First-principles data

[r2SCAN+rVV10] antipolar Pbca-HfO2 with 6.25% of the host cations replaced by titanium, clamped to the polar phase's (001) plane at +1% biaxial strain, in its own lowest orientation, one quasi-random Hf30Ti2O64 cell: average Bader charge of Ti = 2.36 e, average Bader charge of Hf = 2.73 e, average Bader charge of O = -1.35 e